compound, theory, remark, result
substitutional chlorine impurity (Cl_O) in an amorphous oxide of In and Ga in the atomic ratio 1:5, DD-PBE0, "a learned potential made the glass; not checked against measurements; some of its traps are shallow in r2SCAN, and may ionise in a larger cell", site-to-site standard deviation of the +1/-1 thermodynamic transition level 0.34 eV
substitutional chlorine impurity (Cl_O) in an amorphous oxide of Ga and Zn in the atomic ratio 5:1, HSE06 hybrid DFT, a learned potential made the glass; not checked against measurements, site-to-site standard deviation of the +1/-1 thermodynamic transition level 0.36 eV
H-occupied O vacancy in amorphous In-Y oxide with In:Y = 5:1, DD-PBE0, "a learned potential made the glass; not checked against measurements; some of its traps are shallow in r2SCAN, and may ionise in a larger cell", "site-to-site standard deviation of the +1/-1 thermodynamic transition level 0.25 eV; σ of ε(+1/-1) over sites, after any downhill hop at each charge 0.24 eV"
hydrogen interstitial defect in amorphous In-Ga-Sn oxide of metal composition In:Ga:Sn = 1:1:1, HSE06 hybrid DFT, a learned potential made the glass; not checked against measurements; the RPA puts such levels lower in energy, standard deviation across defect sites of the +1/-1 thermodynamic transition level (non-hydride configurations excluded at charge -1) 0.18 eV
oxygen vacancy (V_O) in low-density amorphous InGaZnO4 (ρ = 5.24 g/cm³), r2SCAN meta-GGA, a learned potential made the glass; not checked against measurements; the RPA puts such levels lower in energy, "site-to-site standard deviation of the +2/0 thermodynamic transition level 0.37 eV; σ of ε(+2/0) over sites, after any downhill hop at each charge 0.23 eV"
H interstitial in amorphous In-Ti-O (In:Ti = 5:1), HISS, "a learned potential made the glass; not checked against measurements; single trapped electrons weren't searched, and may be lower in hybrids; some of its traps are shallow in r2SCAN, and may ionise in a larger cell", "site-to-site standard deviation of the +1/-1 thermodynamic transition level 0.20 eV; σ of ε(+1/-1) over sites, after any downhill hop at each charge 0.17 eV"
hydrogen interstitial defect in amorphous In-Ga-Zn oxide of metal composition In:Ga:Zn = 4:1:1, DD-PBE0, a learned potential made the glass; not checked against measurements, standard deviation across defect sites of the +1/-1 thermodynamic transition level (non-hydride configurations excluded at charge -1) 0.18 eV
H interstitial in amorphous Sn-Zn-O (Sn:Zn = 1:1), HISS, a learned potential made the glass; not checked against measurements, standard deviation across defect sites of the +1/-1 thermodynamic transition level (non-hydride configurations excluded at charge -1) 0.19 eV